DFT results

Calculations on an unsupported 6-cation-layer (010) slab cleaved from ferroelectric o-ZrO$_{2}$ (Pca21) (polar axis c, 2×1 cell, bare, doped with 1 Al for Zr and 1 interstitial H per 54 Å² cell, dopants in the second cation layer) with r²SCAN+rVV10 (remark: not checked against measurements) yield a solution energy E$_{sol}$ of Al from corundum and H$_{2}$O, with release of monoclinic ZrO$_{2}$ of -0.404 eV per Al and a change in the vacuum level difference across the slab relative to the undoped slab (surface closer to the dopants minus surface farther away) of -0.17 eV.
With LDA on r²SCAN+rVV10 geometries, we obtain for a free-standing HfO$_{2}$ slab (parent phase: monoclinic P21/c, orientation: (111), cation layers: 6) (bare, doped with 2 Al for Hf and 1 O vacancy per 49 Å² cell, dopants in the middle layers) (remark: not checked against measurements) a solution energy relative to corundum and monoclinic HfO$_{2}$ of 1.575 eV per Al and an absolute difference in vacuum-level step between the doped and undoped films of 0.43 eV.